We ran PET-OMat-S (machine-learned potential) on fcc copper (uniaxial strain ε = +1% along [111]) and found that its ΔE vs. the undeformed cell is 0.711 meV atom⁻¹ and its axial stress under uniaxial loading (tensile positive) is 1.920 GPa.
We ran GGA-PBEsol on C (Fd-3m) (remark: without LO-TO splitting) and found that its highest-frequency Γ mode without LO–TO splitting is 1307 cm⁻¹. Experimentally, C (Fd-3m) has a highest zone-centre phonon of 1332 cm⁻¹ (diamond, single crystal, T2g, Raman).
When tetragonal SnGePb6 (P-42m, tetragonal) (+1.5% (001) biaxial strain, out-of-plane dimension fixed) is calculated with GGA-PBE, the density of states within about 0.2 eV of the Fermi energy is 0.301 states/eV per atom, the ΔE vs. the undeformed cell is 3.416 meV atom⁻¹ and the average in-plane stress (tensile positive) is 0.842 GPa.
When MoCu5 (R-3c) (+3% biaxial strain in the (0001) plane, other dimensions held) is calculated with GGA-PBEsol, the computed bandgap energy is 0.00 eV.
When hexagonal TaNbN2 (P-6m2, hexagonal) (fixed TaVN2 cell) is calculated with GGA-PBEsol, the density of states within about 0.2 eV of the Fermi energy is 0.098 states/eV per atom.
We ran LDA on rhombohedral Mn2HfTiO6 (R3, rhombohedral) (+0.5% (0001) biaxial strain) and found that its perpendicular strain ε⊥ along the (0001) normal is -0.517 %.
We ran r2SCAN+rVV10 on hexagonal tungsten disulfide (P6_3/mmc, hexagonal) (fixed WSe2 cell) and found that its wavenumber of the lowest-lying optical phonon at the Brillouin zone centre (negative if imaginary) is 13.57 cm⁻¹.
We ran GGA-PBE on B20 PtAl (P213) (remark: doubtful) and found that its density of states within about 0.2 eV of the Fermi energy is 0.173 states/eV per atom.
We ran GGA-PBEsol on MnFe2Co2 (Fmmm) (-3% biaxial strain in the (001) plane, other dimensions held) and found that its total magnetic moment per atom is 1.69 Bohr magnetons per atom.
When WC-type molybdenum mononitride (P-6m2, hexagonal) (uniaxial strain ε = +2% along [1-100]) is calculated with r²SCAN, the density of states within about 0.2 eV of the Fermi energy is 0.544 states/eV per atom, the average electron speed at the Fermi level is 6.277 10⁵ m/s, the ΔE vs. the undeformed cell is 6.522 meV atom⁻¹ and the axial stress under uniaxial loading (tensile positive) is 10.28 GPa.
We ran PET-OMAD-S (machine-learned potential) on trigonal TiGeCSi (P3m1, trigonal) and found that its ΔHf is -0.01 eV atom⁻¹.
When cubic ScFe2 (Fd-3m, cubic) is calculated with GGA-PBEsol, the density of states within about 0.2 eV of the Fermi energy is 0.726 states/eV per atom, the spin polarization around the Fermi energy is 19.70 % and the largest single-site spin moment (m_max) is 1.565 μ_B.